HSE06 with spin–orbit coupling run on In0.375Al0.625As0.5Sb0.5/GaAsSb (Sb fraction 0.875) heterojunction, pseudomorphic on InAs(001) finished: conduction band discontinuity ΔEc (positive if higher in GaAs0.125Sb0.875) = -0.274 eV, valence band discontinuity ΔEv (positive if higher in In0.375Al0.625As0.5Sb0.5) = -0.465 eV, theoretical band gap Eg of In0.375Al0.625As0.5Sb0.5 = 1.226 eV, theoretical band gap Eg of GaAs0.125Sb0.875 = 0.487 eV
HSE06 with spin–orbit coupling run on Hg0.0625Mg0.9375Se0.625Te0.375/Al0.625Ga0.375P0.0625Sb0.9375 heterojunction, pseudomorphic on GaSb(110) (remark: this method failed a lab check: barrier for electrons) finished: conduction band discontinuity ΔEc (positive if higher in Al0.625Ga0.375P0.0625Sb0.9375) = 0.215 eV
HSE06 with spin–orbit coupling run on GaAsSb (Sb fraction 0.4375)/Zn0.6875Cd0.3125Se0.5625Te0.4375 heterojunction, pseudomorphic on GaAs0.5625Sb0.4375(110) (remark: this method failed a lab check: barrier for electrons) finished: conduction band discontinuity ΔEc (positive if higher in Zn0.6875Cd0.3125Se0.5625Te0.4375) = 0.167 eV
HSE06 with spin–orbit coupling run on InGaAs (In fraction 0.5625)/GaAsSb (Sb fraction 0.3125) heterojunction, pseudomorphic on InP(001) finished: conduction band discontinuity ΔEc (positive if higher in GaAs0.6875Sb0.3125) = 0.339 eV, valence band discontinuity ΔEv (positive if higher in In0.5625Ga0.4375As) = -0.312 eV, theoretical band gap Eg of In0.5625Ga0.4375As = 0.601 eV, theoretical band gap Eg of GaAs0.6875Sb0.3125 = 0.628 eV
HSE06 with spin–orbit coupling run on InAlP (In fraction 0.125)/InAlP (In fraction 0.75) heterojunction, pseudomorphic on GaAs(001) finished: conduction band discontinuity ΔEc (positive if higher in In0.75Al0.25P) = 0.353 eV, valence band discontinuity ΔEv (positive if higher in In0.125Al0.875P) = -0.300 eV, theoretical band gap Eg of In0.125Al0.875P = 1.949 eV, theoretical band gap Eg of In0.75Al0.25P = 2.002 eV
HSE06 with spin–orbit coupling run on AlGaN (Al fraction 0.75)/AlN heterojunction, pseudomorphic on AlN(0001) finished: conduction band discontinuity ΔEc (positive if higher in AlN) = 0.460 eV, theoretical band gap Eg of Al0.75Ga0.25N = 5.042 eV, theoretical band gap Eg of AlN = 5.636 eV
HSE06 with spin–orbit coupling run on CdMgTe (Cd fraction 0.5)/InSb heterojunction, pseudomorphic on InSb(110) (remark: this method failed a lab check: barrier for electrons) finished: conduction band discontinuity ΔEc (positive if higher in InSb) = -0.872 eV
HSE06 with spin–orbit coupling run on In0.0625Al0.5625Ga0.375As/Al0.6875Ga0.3125As0.5625P0.4375 heterojunction, pseudomorphic on GaAs(001) finished: conduction band discontinuity ΔEc (positive if higher in Al0.6875Ga0.3125As0.5625P0.4375) = -0.269 eV, valence band discontinuity ΔEv (positive if higher in In0.0625Al0.5625Ga0.375As) = 0.242 eV, theoretical band gap Eg of In0.0625Al0.5625Ga0.375As = 1.915 eV, theoretical band gap Eg of Al0.6875Ga0.3125As0.5625P0.4375 = 1.888 eV